First-principles data

Q: What does r²SCAN give for rhombohedral CaSr₃Ge₈ (space group R32)?
A: The net magnetization is 0.00 Bohr magnetons per atom.

Task: estimate the r²SCAN result for cubic osmium monosilicide (space group Pm-3m).
Answer: rigidity modulus 142 GPa and elastic modulus 372 GPa

Q: What does strained cells' levels (r²SCAN, without spin-orbit coupling) give for tetragonal BeMgSi₂P₄ (space group I-4)?
A: The deformation potential E_def of the valence band is 2.0 eV.

Task: estimate the r²SCAN result for the (102) surface of tetragonal GaInN₂ (space group I-42d).
Answer: specific surface energy 1.72 J/m^2

Q: What does Boltzmann equation in r²SCAN+rVV10, with Te's mass set to 32 give for tetragonal GaInCu₂Te₄ (space group I-4) (temperature: 300, mass of: Te, mass: 32.0)?
A: The orientation-averaged phonon thermal conductivity at 300 K from the Boltzmann transport equation using r²SCAN and a modified mass for one element is 11.47 W/m-K, the lattice thermal conductivity along the most conductive direction at 300 K (BTE, r2SCAN, atomic mass of one element changed) is 11.71 W/m-K, the lowest directional κ_L at 300 K (r2SCAN, phonon BTE, mass of one element altered) is 10.99 W/m-K, the κ_lat anisotropy ratio (max/min) at 300 K from the r2SCAN phonon BTE with mass substitution on a single element is 1.06, the κ_lat (avg., isotopically pure, 300 K, r2SCAN-BTE, mass of one element modified) is 11.62 W/m-K and the mean relative phonon linewidth at 300 K (BTE, r2SCAN, one element's mass changed) is 0.87 %.

Task: estimate the AMSET without the carriers' screening of phonons (r²SCAN's bands fitted to HSE06's, with spin-orbit coupling) result for orthorhombic HgCu₂SiS₄ (space group Pmn2₁).
Answer: relative contribution of polar optical phonons to hole scattering in the pure crystal at 600 K 97 %, p-type power factor anisotropy at 600 K (AMSET, best-axis peak over worst-axis value at the same doping) 2.4, maximum p-type power factor along the best axis at 600 K from AMSET 15.4 μW/(cm K²), AMSET electrical conductivity at 600 K for a hole concentration of 10¹⁹ cm⁻³ 8 S/cm and μ_h (p = 10¹⁹ cm⁻³, 600 K, AMSET) 5 cm²/(V s)

Q: What does an optimally tuned hybrid with spin-orbit coupling give for tetragonal NbTi₂La₂RbO₁₀ (space group P4mm)?
A: The computed band gap E_g is 4.03 eV.

Q: What does r²SCAN give for the (10-12) surface of hexagonal ZrGdB₄ (space group P6/mmm)?
A: The work function φ is 3.43 eV.

Task: estimate the r²SCAN result for cubic Rh₂HfSc (space group Fm-3m).
Answer: net magnetization 0.00 Bohr magnetons per atom

Q: What does r²SCANh give for rhombohedral Ga₄CdAs₄S (space group R3m)?
A: The computed band gap E_g is 1.38 eV.

Q: What does HSE06 give for hexagonal ZnMg₈N₆ (space group P6₃/mcm)?
A: The computed E_g^dir is 2.18 eV.

Q: What does r²SCAN+rVV10 give for tetragonal Cd₂AsBr (space group I-42d)?
A: The crystal density is 5.15 g/cm^3, the energy relative to competing phases is 48 meV per atom and the E_coh per atom is 2.24 eV/atom.

Q: What does r²SCAN give for Zn3BeS4 (space group P-43m)?
A: The net magnetization is 0.00 Bohr magnetons per atom.

Q: What does r²SCAN+rVV10 give for the (112) surface of tetragonal AlGaP₂ (space group P-4m2)?
A: The specific surface energy is 1.12 J/m^2.

Task: estimate the r²SCAN result for tetragonal AlCu₂BS₄ (space group I-4).
Answer: c-axis κ_lat at 300 K from first-principles Boltzmann transport (r²SCAN) 8.01 W/m-K

Task: estimate the r²SCAN result for Ag2CdSiTe3S (space group Cm).
Answer: ΔH_f -0.29 eV/atom